First-principles data

When triclinic Al4SiGeS10 [P1, No. 1] is calculated with PBEsol, the computed band gap is 2.01 eV.

We ran r2SCAN on tetragonal Hf2IrSi2 [P4/mbm, No. 127] and found that its computed band gap is 0.00 eV.

When orthorhombic Ag3Pd3InSb [Imm2, No. 44] (-2.4% biaxial strain in the (010) plane) is calculated with r2SCAN, the computed band gap is 0.00 eV.

We ran rVV10 on triclinic C14H14N4O6 [P-1, No. 2] and found that its computed band gap is 1.78 eV.

We ran vdW-DF3-opt2 on cubic LaHf [Pm-3m, No. 221] and found that its computed band gap is 0.00 eV.

We ran PBEsol on hexagonal CeZnIn [P6_3/mmc, No. 194] and found that its computed band gap is 0.00 eV.

We ran HSE06 on rhombohedral SnSb3 [R-3m, No. 166] and found that its computed band gap is 0.00 eV.

In the lab, unstrained Pd0.5Co0.5 (alloy) shows a band gap of 0 eV (metallic, no gap). We ran rMS-RPBEl on orthorhombic CoPd [Pmma, No. 51] (-1.5% biaxial strain in the (001) plane) and found that its computed band gap is 0.00 eV.